Computed values

1. ordered NbBr₃.₅Cl₀.₅ (space group Cm): PBE+D3(BJ) mean distance from Cl to its nearest neighbour 2.558 Å, mean distance from Br to its nearest neighbour 2.530 Å
2. ordered Hf₀.₅Zr₀.₅Cl₄ (space group P2): PBE+D3(BJ) mean distance from Cl to its nearest neighbour 2.403 Å
3. Cs₃P₂BrCl₈ (space group C2/m): r2SCAN meta-GGA mean distance from Cl to its nearest neighbour 2.345 Å, mean distance from Br to its nearest neighbour 2.810 Å